Computed values

Task: estimate the rev-vdW-DF2 result for the surface reaction NH2N_ads → NHN_ads + H_ads on single-crystal Ir(211).
Answer: d(N–H) at the transition state for the bond being cleaved 1.47 Å, absolute value of the transition-state imaginary frequency, frozen slab 1042 1/cm, q_ads(TS), net Bader charge -0.34 e and change in forward activation energy on including zero-point energy -0.20 eV

Q: What does rev-vdW-DF2 give for the reaction NH3* → NH2* + H* on Ni/Si-terminated NiSi(010) (axes b < a < c)?
A: The d(N–H) at the transition state for the bond being cleaved is 1.46 Å, the absolute value of the transition-state imaginary frequency, frozen slab is 1256 1/cm, the q_ads(TS), net Bader charge is -0.58 e and the change in forward activation energy on including zero-point energy is -0.19 eV.

Q: What does rev-vdW-DF2 give for *N2H4 → *NH2NH + *H over Rh(111)?
A: The d(N–H) at the transition state for the bond being cleaved is 1.57 Å, the absolute value of the transition-state imaginary frequency, frozen slab is 815 1/cm, the q_ads(TS), net Bader charge is 0.00 e and the change in forward activation energy on including zero-point energy is -0.22 eV.

Q: What does rev-vdW-DF2 give for *NH3 → *NH2 + *H on CoSi2(111) (Si-terminated) (remark: a stray imaginary mode, so a lower structure may lie near)?
A: The d(N–H) at the transition state for the bond being cleaved is 1.48 Å, the absolute value of the transition-state imaginary frequency, frozen slab is 1199 1/cm, the q_ads(TS), net Bader charge is -0.42 e and the change in forward activation energy on including zero-point energy is -0.25 eV.

Q: What does rev-vdW-DF2 give for the CH2NH2* → CH2NH* + H* step on the Si-terminated IrSi(011) slab (axes b < a < c)?
A: The d(N–H) at the transition state for the bond being cleaved is 1.45 Å, the absolute value of the transition-state imaginary frequency, frozen slab is 1206 1/cm, the q_ads(TS), net Bader charge is -0.53 e and the change in forward activation energy on including zero-point energy is -0.22 eV.

Task: estimate the rev-vdW-DF2 result for the reaction Mo(N(CH3)2)2(NH3)* → Mo(HN(CH3)2)(N(CH3)2)(NH2)* on Mo/N-terminated β-Mo2N(001) (remark: close to its periodic image, so may depend on the cell's size; further bonds break past the saddle).
Answer: d(N–H) at the transition state for the bond being cleaved 1.43 Å, N···H distance in the TS geometry (bond making) 1.22 Å, absolute value of the transition-state imaginary frequency, frozen slab 841 1/cm, q_ads(TS), net Bader charge -0.32 e and change in forward activation energy on including zero-point energy -0.14 eV

Task: estimate the rev-vdW-DF2 result for the reaction Ta(NH2)F3* → Ta(HF)(NH)F2* on N-terminated ε-TaN(10-11).
Answer: d(N–H) at the transition state for the bond being cleaved 2.10 Å, F···H distance in the TS geometry (bond making) 0.95 Å, absolute value of the transition-state imaginary frequency, frozen slab 80 1/cm, q_ads(TS), net Bader charge -0.37 e and change in forward activation energy on including zero-point energy -0.13 eV

Q: What does rev-vdW-DF2 give for the surface reaction CHNH2_ads → CHNH_ads + H_ads on single-crystal Co(0001)?
A: The d(N–H) at the transition state for the bond being cleaved is 1.36 Å, the absolute value of the transition-state imaginary frequency, frozen slab is 1177 1/cm, the q_ads(TS), net Bader charge is -0.46 e and the change in forward activation energy on including zero-point energy is -0.14 eV.